{"formula": "clean Mo(110) surface", "case": "bis(diethylamino)silane adsorbed, cell footprint 1.12 nm²", "xc": "r2SCAN+rVV10", "remark": "crowded by its periodic images", "nearest-neighbor distance from the molecule's Si to surface Mo [Å]": 2.53, "nearest-neighbor distance from the molecule's H to surface Mo [Å]": 1.82, "nearest-neighbor distance from the molecule's N to surface Mo [Å]": 2.37, "percentage elongation of the most stretched Si-H bond of the adsorbate [%]": 13, "Bader net charge of the adsorbate [e]": -0.65}